First-principles data

r2SCAN+rVV10 run on Bi2S (0001) surface (P-3m1), another cut finished: surface energy = 0.25 J/m²
DFT-r2SCAN run on CoSeS (P213) finished: largest atomic moment = 1.08 μB, magnetisation = 0.25 T, size of the spin polarisation at Fermi level = 100 %, lead of parallel spins over the best other order = 87 meV per magnetic atom
DFT-r2SCAN run on Ti2RuPd2 (110) surface (I4/mmm) finished: work function = 4.40 eV
DFT-HSE06 run on Mg2Zn2Ta2O9 (P-3c1) finished: computed least direct gap = 5.72 eV
DD-r2SCANH with spin-orbit coupling run on ordered BeGeAs1.5P0.5 (C2) finished: computed band gap = 1.26 eV
DFT-r2SCAN run on Zr2Mn2FeAl (112) surface (Cmcm) finished: work function = 3.51 eV
r2SCAN+U+rVV10 run on Tl23Cu8MoBr48 (P1) finished: shear modulus = 8 GPa, Young's modulus = 21 GPa
DFT-HSE06 run on SrIr2O6 (P-31m) finished: computed least direct gap = 1.56 eV, density = 7.47 g/cm³, energy above competing phases = 0 meV/atom
the Bethe-Salpeter equation (on r2SCAN's bands, from HSE06's gap) run on K2SbOF5 (P31), gap: HSE06 finished: photon energy of the first bright exciton (counted from HSE06's gap) = 2.49 eV
DFT-r2SCAN run on TaW10Mo3As (P4mm) finished: density = 16.51 g/cm³, energy above competing phases = 37 meV/atom, states at Fermi level = 0.39 per eV per atom
r2SCAN+rVV10 run on CsRbInAlSe4 (P4/nbm) finished: shear modulus = 15 GPa, Young's modulus = 39 GPa
DFT-r2SCAN run on ordered PtIn0.75Ga0.25 (P21/m) finished: net magnetic moment = 0.00 μB per atom
DFT-r2SCAN run on Zr10Te11 (P3m1), no spin finished: volume = 25.3 Å³ per atom
DFT-r2SCAN run on K5AgPb3I12 (Pm) finished: formation energy = -1.15 eV per atom
DFT-r2SCAN run on LaAl2N3 (Cmc21) finished: bulk modulus = 159 GPa
DFT-r2SCAN run on W3Si5B (Cmcm) finished: net magnetic moment = 0.00 μB per atom